We ran CHGNet 0.3.0 (machine-learned potential) on B19 IrW [Pmma, #51] (+3.38% shear strain between [001] and [100]) and found that its strain energy E_s is 1.902 meV atom⁻¹ and its stress in shear is 1.078 GPa.
When rhombohedral Ba₂LaRuO₆ (barium lanthanum ruthenium oxide) [R3̄, #148] (+2% uniaxial strain along [0001]) is calculated with MACE-MPA-0+D3(BJ) (machine-learned potential), the strain energy E_s is 1.913 meV atom⁻¹ and the uniaxial tensile stress (negative in compression) is 1.852 GPa.